Computed values

1. orthorhombic Sc2Pd3Si2 (Pbam): DFT (r2SCAN) ε_2 at 0.5 eV excluding the intraband (Drude) term 9.6, ε_2 at 0.75 eV excluding the intraband (Drude) term 28, ε_2 at 1 eV excluding the intraband (Drude) term 25, ε_2 at 1.25 eV excluding the intraband (Drude) term 31, ε_2 at 1.5 eV excluding the intraband (Drude) term 33, ε_2 at 2 eV excluding the intraband (Drude) term 19
2. rhombohedral Ba2Pd6AlB (R-3m): DFT (r2SCAN) Pd quadrupolar coupling constant C_Q (absolute value) 127 MHz, maximum palladium nuclear quadrupole resonance (NQR) frequency 37.8 MHz, main component V_zz of the EFG tensor at Al -4.86 ×10²¹ V/m², aluminum electric field gradient (EFG) asymmetry parameter 0.00, Al quadrupolar coupling constant C_Q (absolute value) 17.2 MHz, maximum aluminum nuclear quadrupole resonance (NQR) frequency 5.17 MHz
3. cubic NaCaTlPb (F-43m): DFT (r2SCAN) optical reflectivity R at 450 nm 75 %, optical reflectivity R at 550 nm 86 %, optical reflectivity R at 633 nm 89 %, optical reflectivity R at 650 nm 89 %
4. Cs3Sb (P63/mmc): r²SCAN+rVV10 main component V_zz of the EFG tensor at Sb 2.94 ×10²¹ V/m², antimony electric field gradient (EFG) asymmetry parameter 0.00, Sb quadrupolar coupling constant C_Q (absolute value) 38.7 MHz, maximum antimony nuclear quadrupole resonance (NQR) frequency 11.6 MHz
5. Th3WN6 (Cmc21): DFT (r2SCAN) computed band-gap energy 2.56 eV
6. tetragonal La4Mn3RuSi4 (P-4m2): DFT (r2SCAN) plasma frequency 1.60 eV, rms electron group velocity at E_F 2.04 ×10⁵ m/s, ρ·λ 43.4 ×10⁻¹⁶ Ω m², lowest plasma frequency ω_p 1.57 eV, maximum plasma frequency 1.61 eV, best-axis ρλ 41.2 ×10⁻¹⁶ Ω m²
7. tetragonal Pt12In3Sn (P4/mmm): DFT (r2SCAN) atomic volume 16.2 Å³/atom
8. orthorhombic K3CuH4 (Pmmn): DFT (r2SCAN) formation energy per atom -0.23 eV per atom